Calculated properties

bare Cu(111), surface Cu atom (bonded to 9 Cu, and to Ge of the adsorbate; 0.1 Å below the adsorbate-free surface's top heavy atom) beside reacted GeBr4 (split into Br2Ge (on Cu) and 2 × Br (on Cu)), coverage 1.14 per nm²
functional: RPBE ΔSCF on r2SCAN+rVV10 geometries
remark: its lab check passed, but had no case like this; other products may be lower
E_B(Cu 2p3/2) (E_F = 0, calibrated to one experimental line): 933.12 eV
Cu 2p3/2 BE shift from the substrate signal: 0.31 eV